First-principles data

GGA-PBEsol gives randomly distributed Zr_Al substitutional defects in copper dialuminide in I4/mcm (Al-site fraction 18%, overall site fraction 11.9/100) (remark: many defects may have changed form on relaxing) a root mean square deviation (RMSD) of atomic positions from the lattice sites of 0.32 Å and a maximum principal strain relative to the perfect crystal at equal volume, in any cell, ±2 percentage points of 2.3 %.
PBEsol on HSE06 geometries predicts that the F–Sc complex (F_i–Sc_Ga) in gallium(III) nitride (charge 0, spin 1/2, about Cs symmetry, nucleus: Sc with 1 F at 1.94 Å and 4 N at 2.04 to 2.46 Å, part of the defect, 3.12 Å from the atom with the most spin) (remark: this charge is never the stable one) has a net spin within the atom's Voronoi cell of -0.001 electrons.
r2SCAN with semicore states gives an O atom (bonded to 3 Ga at 1.85 to 1.86 Å) in non-crystalline In-Ga oxide of metal composition In:Ga = 1:5 (defect-free, melt-quenched sample 7) (remark: such values missed their lab check; a learned potential made the glass) a ¹⁷O C_Q of 6.88 MHz.
RPBE on r2SCAN geometries predicts that vacancy-assisted Zn migration in palladium silicide in P-62m (occupying the Pd lattice site, associated with a missing Pd atom) (remark: the same calculation in r2SCAN missed its lab check) has an extrinsic diffusion activation energy (fixed vacancy concentration) of 0.92 eV.
ωB97M-V/SMD//B3LYP-D4 gives the intermediate in the aqueous cleavage of the Ge-O bond of Ge(GeH3)(OH)2-OGeH3 (a cluster model of germanium's native oxide) by HF2⁻ (3 further explicit waters, etchant at 1 mol/L, associative path; at this point: adduct) a Wiberg bond index of the Ge–O bond to the leaving group of 0.48, an IAO net charge q(Ge) of the central atom of 1.36 e, a leaving-oxygen IAO charge of -0.86 e and a Ge-F WBO (newly formed bond) of 0.42.
r2SCAN ΔSCF on r2SCAN+rVV10 geometries predicts that a C atom (bonded to 3 H and Al; one of 2 alike) of intact adsorbed AlMe2Cl on (OH + H)/AlN(10-10) (one Al-OH bond per top Al, one N-H bond per top N) (coverage = 1.08/nm2) (remark: not checked against measurements; the surface is metastable, as it has a lower form) has a C 1s core-electron binding energy shift (ΔCEBE) relative to C attached to 3 H and Al in an isolated (CH3)2AlCl molecule of -2.07 eV, a ΔEi of the C 1s level w.r.t. C bonded to 3 H and Al in gaseous AlMe2Cl of -1.22 eV and a ΔBE_final(C 1s) vs. gas-phase AlMe2Cl, C with 3 H and Al neighbours of -0.85 eV.
HSE gives C substituting for Ga near the interface of Al2O3 on GaN(0001) (in the GaN, 3.3 Å away from interface 1 with Al2O3, gallium face (0001)) (remark: one site in one model; one charge is only metastable; includes a wider rearrangement of the stack; involves a charge at which the stack's own anions bond to each other; an unsure charge correction; this method missed its lab check) a thermodynamic charge-state transition energy (+5/+4) from the valence band top of GaN of -0.22 eV.
r²SCAN predicts that the Ta–N complex (Ta_Hf–N_O) in m-hafnia (O sublattice position coordinated by 4 Hf atoms, mean separation 2.20 Å, total spin magnetization 1 μB (charge state -1), 2 μB (charge state -2)) (remark: the pair isn't bound at some charges; one charge would lose its carrier to a band; such barriers missed their lab check, and real ones can be far lower) has a classical electron capture barrier at charge -1 from the configuration coordinate diagram of 0.20 eV.
PBEsol on HSE06 geometries gives the Ge–C complex (Ge_Ga–C_O) in monoclinic gallium(III) oxide (defect charge 0, electron spin 1/2, Ga site with 4 Ga–O bonds averaging 1.84 Å and O site with 3 O–Ga bonds averaging 1.87 Å, symmetry approx. C1) a total spin population on the C atoms of 0.76 electrons, a total spin population on the Ga atoms of 0.01 electrons, a total spin population on the Ge atoms of 0.02 electrons and a total spin population on the O atoms of 0.20 electrons.
r2SCAN on HSE06 geometries gives Nb on Zr's site next to a vacancy of O in monoclinic ZrO2 in P21/c (charge 0, spin 1/2, on the O site with 4 Zr at a mean 2.21 Å, about C1 symmetry, nucleus: O with 1 Nb at 2.17 Å and 3 Zr at 2.19 to 2.22 Å, 2.17 Å from the atom with the most spin) a ¹⁷O CQ of 1.07 MHz and a net spin within the atom's Voronoi cell of 0.027 electrons.
RPBE on r2SCAN+rVV10 geometries predicts that one Zr atom on free-standing monolayer GaS with one S vacancy in the upper face (remark: not checked against measurements; may not be converged; leaving the opening costs more; a lower state that displaces an atom of the sheet isn't counted) has a through-sheet diffusion barrier from the deepest site of 1.19 eV.
LAK on r2SCAN geometries predicts that anatase TiO2:W (I41/amd) with W_Ti on 6.25% of Ti sites, 1.8×10²¹ cm⁻³ (periodic dopants in the neutral charge state, lattice vectors of the r2SCAN-relaxed undoped host, spin-orbit effects omitted) (remark: not checked against measurements) has an electron Fermi energy (EF − Ec) from the unperturbed host band structure at the same carrier concentration of 0.596 eV and a N(EF) of the undoped host with rigid bands filled to the same electron concentration of 1.5e+22 per eV per cm³.